r²SCAN ΔSCF on r²SCAN+rVV10 geometries run on bare Ir(111) slab, C atom (bonded to 2 H, N and C; one of 4 alike) of intact adsorbed Hf(NEtMe)4, adsorbed at a surface density of 0.63 × 10¹⁴ per cm² (remark: not checked against measurements; a charge-transfer final state, so the main line may lie higher) finished: core-level C 1s binding-energy shift (relative to C bonded to 2 H, N and C in gaseous Hf(NEtMe)4, after adding the adsorbate-free surface's work function) = 0.24 eV, final-state (screening) part of the C 1s shift (relative to C bonded to 2 H, N and C in gaseous Hf(NEtMe)4, after adding the adsorbate-free surface's work function) = -1.42 eV
detailed balance with unit sticking on optB88-vdW//rev-vdW-DF2 run on Al(Me-amd)(C2H5)2 adsorbed on Al/Cu-terminated θ-CuAl2(101), Me-amd: N,N'-dimethylacetamidinate (remark: the same calculation in rev-vdW-DF2 missed its lab check on binding energies) finished: log10(k_des/s⁻¹) at 200 °C = 3.8, log10(k_des/s⁻¹) at 300 °C = 6.6, log10(k_des/s⁻¹) at 400 °C = 8.5
ωB97X-D3(BJ) run on gas-phase ligand exchange Ti(N(CH3)2)3Cp + SiH2Cl2 → Ti(N(CH3)2)2CpCl + SiH2ClN(CH3)2 finished: r_Ti–Cl (new bond in product 1) = 2.29 angstrom, Mayer bond index for the Ti-Cl bond formed in the first product = 1.06, q_Ti (Hirshfeld, product 1) = 0.39 e, length of the newly formed Si–N bond in the second product = 1.70 angstrom, second-product Mayer bond order for the newly created Si–N bond = 1.21, Si Hirshfeld charge (product 2) = 0.36 e
transition-state theory on rev-vdW-DF2//r²SCAN+rVV10 run on Ge(110) with H termination away from the reaction site, reaction Ga(C2H5)3(g) → Ga(C2H5)2* + C2H5* (dissociative adsorption) at two bonded surface atoms (bare Ge and bare Ge), 1.36 nm² surface cell (remark: r2SCAN+rVV10 missed its lab check on barriers; a lower path may exist) finished: log10 k_ads→TS (k in s⁻¹) at 300 °C = 10.3, log10 k_ads→TS (k in s⁻¹) at 400 °C = 10.7, log10 k_ads→TS (k in s⁻¹) at 500 °C = 10.9
HSE06+D3(BJ) run on interstitial hydrogen near the interface between amorphous HfO₂ and monolayer WS₂, 0.4 Å from interface 1 on the monolayer WS₂ side, q = +1: bonded to 1 O, q = -1: bonded to 1 Hf (remark: one site in one model; one charge is only metastable; its depth differs with its charge; this method missed its lab check; includes rebonding) finished: ΔQ = (Σ m_i ΔR_i²)^½ between charge states +1 and -1 = 11.3 amu^½ Å
HSE06-D3(BJ)//r²SCAN+rVV10 run on surface-fluorinated wurtzite ZnO(10-10), θ(F) = 11.9 nm⁻², ligand transfer F* + B(NMe2)3 → NMe2* + BF(NMe2)2, which hands NMe2 to a top Zn atom (originally bonded to 4 F and 1 O), 1.34 nm² surface cell (remark: not checked against measurements; other bonds change too; the product has a lower form; the surface is metastable, as it has a lower form) finished: reaction energy from the separated reactants to the separated products = 0.21 eV, product desorption energy = 1.12 eV
r2SCAN run on amorphous Ga-Zn oxide (Ga:Zn = 1:1), O atom (bonded to 2 Ga and 1 Zn; 2.86 Å from the defect) at an O vacancy holding two H (charge +2; as one H on metal and a hydroxyl; the missing O was bonded to 2 Ga and 1 Zn; nearest metals Ga at 1.9 Å, Ga at 1.9 Å, Ga at 3.5 Å, Zn at 3.8 Å and Ga at 3.8 Å) (remark: not checked against measurements; a learned potential made the glass; includes a lasting rearrangement of the glass; without the cell's charged background, about 0.2 eV higher per unit of positive charge; with the core hole its sign may differ) finished: initial-state O 1s core-level shift (CLS) from the mean O binding energy in the defect-free film = 0.17 eV, defect-induced initial-state shift in the O 1s binding energy of the same atom = 0.05 eV
PBEsol run on barium and tantalum co-doped o-HfO₂ (Pbcn), dopant contents 6.25% Ba and 12.5% Ta of cation sites, stress-free, Hf₂₆Ta₄Ba₂O₆₄ SQS supercell, one configuration (remark: not checked against measurements) finished: energy relative to the polar orthorhombic Pca2_1 phase = -10.2 meV per formula unit
LAK on r²SCAN geometries run on InGaZnO₄ quenched into the amorphous state at 3 K ps⁻¹, In atom (bonded to 6 O; 3.61 Å from the defect) at an O vacancy holding two H (charge 0; as two H on metals; the missing O was bonded to 2 In and 2 Zn; nearest metals In at 2.0 Å, Zn at 2.0 Å, Zn at 2.2 Å, In at 2.7 Å and Ga at 3.3 Å) (remark: such values missed their lab check, which had only other elements; a learned potential made the glass) finished: ¹¹⁵In NMR quadrupolar coupling parameter C_Q = -85 MHz
r2SCAN run on amorphous indium gallium oxide with an atomic In:Ga ratio of 3:1, H atom (neighbours In at 1.84 Å (which has 5 O), In at 2.06 Å (5 O); nearest O at 2.44 and 2.75 Å) at interstitial H (charge -1; as H on metal; nearest metals In at 1.8 Å, In at 2.1 Å, In at 2.8 Å, In at 2.9 Å and In at 3.5 Å) (remark: such values missed their lab check, which had only other elements; a learned potential made the glass; usually not the lowest form at this charge) finished: quadrupolar coupling C_Q(²H) = 0.053 MHz, asymmetry parameter of the nuclear quadrupole interaction = 0.19
ωB97M-V/SMD//B3LYP-D4 with no outer waters run on the aqueous equilibrium [Ge(OH)6]²⁻ + C6H6O3 ⇌ [Ge(C6H5O3)(OH)5]²⁻ + H2O, ligand, in any protonation state: maltolate (remark: not checked against measurements, and ωB97M-V/SMD's mean absolute error on binding constants is 9.3 log units) finished: log K at 25 °C = 2.0, standard free energy of reaction (ΔG°_r, 25 °C) = -11.2 kJ/mol
r2SCAN run on ZrC (#225), (111)[11-2] shear loading, all other σ_ij = 0 (remark: not checked against measurements; in r2SCAN an instability sets in before the peak) finished: engineering shear strain at peak shear stress = 45.5 %
r2SCAN run on interstitial H in amorphous In-Ti oxide (In:Ti = 5:1), mean over sites, Fermi level at the conduction band minimum, against ½H2 (remark: a learned potential made the glass; not checked against measurements; single trapped electrons weren't searched, and may be lower in hybrids; some of its traps are shallow in r2SCAN, and may ionise in a larger cell) finished: formation energy in charge state -1 = 0.59 eV
r²SCAN + Landauer transport run on interstitial O at the Σ3 (112)[1-10] symmetric tilt grain boundary in L12 Al3Sc, GB solute coverage = 0.61 atoms nm⁻² (remark: this method missed its lab check on pure metals' clean boundaries; may not be converged) finished: solute contribution to the specific grain boundary resistance = -0.010 fΩ m², areal resistance = 1.77 fΩ m², R̄ = 49.8 %, G/A (Landauer) = 0.2817 ×10¹⁵ S/m²
r2SCAN run on amorphous indium zinc oxide with an atomic In:Zn ratio of 1:5, O atom (bonded to 4 Zn; 3.48 Å from the defect) at an O vacancy holding one H (charge +1; as H on metal; the missing O was bonded to 4 Zn; nearest metals Zn at 1.9 Å, Zn at 2.0 Å, Zn at 2.1 Å, Zn at 3.1 Å and Zn at 3.1 Å) (remark: not checked against measurements; a learned potential made the glass; without the cell's charged background, about 0.2 eV higher per unit of positive charge; with the core hole its sign may differ) finished: initial-state O 1s core-level shift (CLS) from the mean O binding energy in the defect-free film = -0.37 eV, defect-induced initial-state shift in the O 1s binding energy of the same atom = -0.33 eV
r²SCAN+rVV10//rev-vdW-DF2 run on the reaction CHCHCHC* → CCHCHC* + H* on Si-terminated hexagonal MoSi2(10-11) (remark: the same calculation in rev-vdW-DF2 missed its lab check; the surface itself rearranges; a much lower path may exist) finished: forward activation barrier from the adsorbed reactant = 1.05 eV